alpha-gallium nitride, substitutional manganese impurity at the gallium site complexed with a substitutional scandium impurity at the gallium site ($\mathrm{Mn_{Ga}}$–$\mathrm{Sc_{Ga}}$)
functional: r²SCAN
transition level above valence band (+2/+1): 0.39 eV
transition level above valence band (+1/0): 0.80 eV
transition level above valence band (0/-1): 1.48 eV